First-principles data

formula  space group  case  functional  result
VTaLi2O6  R3  lattice parameters set to Li2TaNbO6 values  PBE  average nearest-neighbor distance ⟨d_NN⟩ 1.869 Å; average distance from the V site to its 6 nearest neighbors 1.955 Å
ordered Hf0.2Ti0.8Se2  P-3m1  +1.6% equibiaxial strain in (0001), other strain components zero  PBE+D3(BJ)  average nearest-neighbor distance ⟨d_NN⟩ 2.582 Å; minimum first-shell distance around Ti 2.565 Å; maximum distance from Ti to its first-shell neighbors 2.567 Å
WO2F2  Pmc21  +2% biaxial strain in the (100) plane, other dimensions held  rev-vdW-DF2  average nearest-neighbor distance ⟨d_NN⟩ 1.815 Å; minimum first-shell distance around W 1.775 Å
NbSSe  -  2D sheet, biaxial in-plane strain ε = -0.75%  PBE  average nearest-neighbor distance ⟨d_NN⟩ 2.517 Å; separation of the outermost nuclei along the surface normal 3.248 Å; minimum first-shell distance around Se 2.614 Å; maximum distance from Se to its first-shell neighbors 2.614 Å
Sn2AsI  Pmc21  uniaxially strained by -2.4% along [001], zero transverse strain  rev-vdW-DF2  average nearest-neighbor distance ⟨d_NN⟩ 2.821 Å; minimum first-shell distance around As 2.651 Å; maximum distance from As to its first-shell neighbors 2.788 Å
PTaO4  Cmmm  uniaxially strained by +3% along [010], zero transverse strain  PBEsol  average nearest-neighbor distance ⟨d_NN⟩ 1.789 Å; minimum first-shell distance around O 1.706 Å; maximum distance from O to its first-shell neighbors 1.764 Å
SnZnBr6  -  2D sheet, lattice parameters set to ZnGeBr6 values  PBEsol  average nearest-neighbor distance ⟨d_NN⟩ 2.589 Å; separation of the outermost nuclei along the surface normal 3.055 Å; average distance from the Sn site to its 6 nearest neighbors 2.616 Å
RuNb  P4/mmm  uniaxially strained by +2.4% along [110], zero transverse strain  PBEsol  average nearest-neighbor distance ⟨d_NN⟩ 2.724 Å; minimum first-shell distance around Ru 2.724 Å; maximum distance from Ru to its first-shell neighbors 3.367 Å
rock-salt InN  -  +1.5% equibiaxial strain in (001), other strain components zero  PBE  average nearest-neighbor distance ⟨d_NN⟩ 2.354 Å; minimum first-shell distance around N 2.354 Å; maximum distance from N to its first-shell neighbors 2.389 Å
Ga2InScO6  R3  lattice parameters set to ScInAl2O6 values  PBEsol  average nearest-neighbor distance ⟨d_NN⟩ 1.924 Å; average distance from the Ga site to its 6 nearest neighbors 1.959 Å
Ru2CoNi  P2/m  on the lattice of Fe2CoNi  PBEsol  average nearest-neighbor distance ⟨d_NN⟩ 2.463 Å; average distance from the Ru site to its 12 nearest neighbors 2.478 Å
CrCuBa2F8  Fmmm  +1.5% equibiaxial strain in (100), other strain components zero  PBE  average nearest-neighbor distance ⟨d_NN⟩ 2.086 Å; minimum first-shell distance around F 1.942 Å; maximum distance from F to its first-shell neighbors 1.976 Å